Computed values

When Co₃Ni in R3̄m ((0001) plane strained biaxially by -3%) is calculated with PBEsol, the net moment is 1.37 μB per atom.
We ran mBEEF on LiIr2AgO6 in R3 and found that its calculated band gap is 0.00 eV.
We ran MACE-MPA-0 (machine-learned potential) on Sn₂Ge₃C in P3m1 and found that its bulk modulus is 62 GPa.
We ran PBEsol on Sn₂Si₅C₆Ge in R3m (at 2.5 GPa) and found that its density of states within about 0.4 eV of the Fermi level is 0.107 states/eV per atom.